| Compound | Symmetry | System | Functional | Remark | Result | experimental value |
|---|---|---|---|---|---|---|
| Al<sub>5</sub>GaN<sub>5</sub>P | R3 | - | r²SCAN | without LO-TO splitting | highest Γ-point phonon frequency 713 cm⁻¹ | - |
| CdF<sub>6</sub>RhTl | P312 | - | SCAN | doubtful: it includes the strain energy of another functional's geometry | E<sub>f</sub> -2.0 eV/atom | - |
| AlH<sub>2</sub>I<sub>5</sub> | P1 | - | HSE06+D3 | - | average volume per atom 39 Å³/atom | - |
| AgAlSe2 | P3m1 | -1.5% uniaxial strain along [1-100] | PBE0 | without LO-TO splitting | highest Γ-point phonon frequency 373 cm⁻¹ | - |
| O<sub>8</sub>Sn<sub>2</sub>TiV | Immm | - | r2SCAN+rVV10 | - | maximum spin magnetic moment on a single atom 1.000 Bohr magnetons | - |
| Cd<sub>2</sub>Ni<sub>3</sub>Si | R-3m | - | LDA | - | E<sub>f</sub> -0.3 eV/atom | - |
| HgKRbSe | I-4m2 | - | GGA-PBEsol | - | largest normal-mode wavenumber at the simulation cell's Brillouin-zone center 114.8 cm⁻¹ | - |
| Ta<sub>2</sub>W | P4/nmm | - | r²SCAN | - | average volume per atom 17 Å³/atom | - |
| Co<sub>2</sub>CuMn<sub>2</sub>Zr | Imm2 | - | GGA-PBEsol | not the ground state | magnetization M 0.6 μ_B/atom | - |
| cubic perovskite SrFeO3 | Pm-3m | - | r2SCAN+rVV10 | - | density of states within about 0.2 eV of the Fermi energy 0.175 states/eV per atom; spin polarization around the Fermi energy 4.81 %; maximum spin magnetic moment on a single atom 3.226 Bohr magnetons | ordered moment 2.7 μB (perovskite, for Fe, 77 K, helical spin structure) |
| Cl<sub>6</sub>PdPt | R-3 | - | r2SCAN+rVV10+SOC | - | E<sub>f</sub> -0.6 eV/atom | - |
| F<sub>6</sub>LiV | Fm-3m | - | HSE06 | - | calculated minimum direct band gap 4.884 eV | - |
| Mo<sub>2</sub>Se<sub>6</sub>Ti | P3m1 | biaxial ε<sub>∥</sub> = -1%, (0001) plane | MS-B86bl | - | density of states within about 0.2 eV of the Fermi energy 0.127 states/eV per atom | - |
| Na<sub>2</sub>Rh | Fm-3m | - | GGA-PBEsol | - | crystallographic density D<sub>x</sub> 3.251 g/cm³; mean NN distance 2.912 Å; a-axis lattice constant 6.725 Å; mean distance d<sub>avg</sub> of the 4 nearest atoms from the Na site 2.912 Å | - |
| CaCuO<sub>2</sub> | P4/mmm | - | HSE06 | - | average volume per atom 12 Å³/atom | - |
| C<sub>4</sub>Cr<sub>4</sub>N<sub>2</sub>NbTa | Imm2 | - | LDA | doubtful: it includes the strain energy of another functional's geometry | E<sub>f</sub> -0.5 eV/atom | - |